Simulation summary

r2SCAN+rVV10 gives a surface Ir atom (bonded to 9 Ir, and to Mo of the adsorbate; level with the adsorbate-free surface's top heavy atom) beside intact adsorbed MoOCl4 on pristine Ir(111) (coverage 0.98 × 10¹⁴ cm⁻²) (remark: partly dissociated, with a bond stretched by over 18%; at best metastable, as a reacted form is lower) a shortest bond length Ir-Ir of 2.69 Å, a longest bond length Ir-Ir of 2.83 Å and a bond length Ir-Mo (to the adsorbate) of 2.49 Å.